First-principles data

* Cu6ZnAl [Fm-3m, cubic]: r²SCAN density 8.18 g/cm³, energy above competing phases 5 meV/atom, cohesive energy 3.69 eV/atom, states at Fermi level 0.29 per eV per atom
* CuAlSeS [I212121]: r²SCAN density 4.20 g/cm³, energy above competing phases 9 meV/atom, cohesive energy 4.10 eV/atom